Computed values

According to r²SCAN, gamma-BaAlF5 (remark: signs depend on the cell's orientation) has a piezoelectric strain tensor component d34 of -4.9 pC/N and a piezoelectric strain tensor component d36 of 9.9 pC/N.
At the r2SCAN+rVV10 and r2SCAN level, orthorhombic Ba2YGaS5 (space group Cmc2_1) (remark: signs depend on the cell's orientation) shows a piezoelectric strain tensor component d15 of 1.3 pC/N, a piezoelectric strain tensor component d24 of 2.4 pC/N, a piezoelectric strain tensor component d31 of -0.2 pC/N, a piezoelectric strain tensor component d32 of 9.0 pC/N and a piezoelectric strain tensor component d33 of -6.9 pC/N.
According to r²SCAN, rhombohedral Mg2InNbO6 (space group R3) (remark: signs depend on the cell's orientation) has a piezoelectric strain tensor component d11 of -1.8 pC/N, a piezoelectric strain tensor component d14 of 3.4 pC/N, a piezoelectric strain tensor component d15 of 10.7 pC/N, a piezoelectric strain tensor component d22 of 3.1 pC/N, a piezoelectric strain tensor component d31 of 0.0 pC/N and a piezoelectric strain tensor component d33 of -0.6 pC/N.
At the r2SCAN+rVV10 and r2SCAN level, orthorhombic ZnBeTe2 (space group Pmc2_1) (remark: signs depend on the cell's orientation) shows a piezoelectric strain tensor component d15 of 1.1 pC/N, a piezoelectric strain tensor component d24 of 0.8 pC/N, a piezoelectric strain tensor component d31 of 0.5 pC/N, a piezoelectric strain tensor component d32 of 0.7 pC/N and a piezoelectric strain tensor component d33 of -1.8 pC/N.
At the r²SCAN level, Zn4SiS6 (space group Cc) (remark: signs depend on the cell's orientation) shows a piezoelectric strain tensor component d31 of -0.6 pC/N, a piezoelectric strain tensor component d32 of -1.3 pC/N, a piezoelectric strain tensor component d33 of 2.0 pC/N and a piezoelectric strain tensor component d35 of 0.6 pC/N.
According to r²SCAN, orthorhombic ZrNbO4F (space group P222_1) (remark: signs depend on the cell's orientation) has a piezoelectric strain tensor component d14 of -0.9 pC/N, a piezoelectric strain tensor component d25 of 0.7 pC/N and a piezoelectric strain tensor component d36 of -2.0 pC/N.
At the r²SCAN level, 10H-ZnS (space group P63mc) (remark: signs depend on the cell's orientation) shows a piezoelectric strain tensor component d15 of -2.6 pC/N, a piezoelectric strain tensor component d31 of -0.8 pC/N and a piezoelectric strain tensor component d33 of 1.6 pC/N.
According to r2SCAN+rVV10 and r2SCAN, NaSrP (space group P-62m) (remark: signs depend on the cell's orientation) has a piezoelectric strain tensor component d11 of -2.3 pC/N.
According to r²SCAN, tetragonal Cu2AlBS4 (space group I-4) (remark: signs depend on the cell's orientation) has a piezoelectric strain tensor component d14 of 1.7 pC/N, a piezoelectric strain tensor component d15 of -1.8 pC/N, a piezoelectric strain tensor component d31 of -2.1 pC/N and a piezoelectric strain tensor component d36 of -0.3 pC/N.
At the r²SCAN level, hexagonal KGe3TaO9 (space group P-6c2) (remark: signs depend on the cell's orientation) shows a piezoelectric strain tensor component d22 of -0.7 pC/N.
According to r²SCAN, γ-LiAlSiO4 (remark: signs depend on the cell's orientation) has a piezoelectric strain tensor component d31 of -1.5 pC/N, a piezoelectric strain tensor component d32 of -0.6 pC/N, a piezoelectric strain tensor component d33 of 1.3 pC/N and a piezoelectric strain tensor component d35 of -0.3 pC/N.
At the r2SCAN+rVV10 and r2SCAN level, monoclinic InAlTe3 (space group Cc) (remark: signs depend on the cell's orientation) shows a piezoelectric strain tensor component d11 of 3.8 pC/N, a piezoelectric strain tensor component d12 of -4.1 pC/N, a piezoelectric strain tensor component d13 of 1.0 pC/N, a piezoelectric strain tensor component d15 of 4.3 pC/N, a piezoelectric strain tensor component d24 of -2.5 pC/N and a piezoelectric strain tensor component d26 of -5.0 pC/N.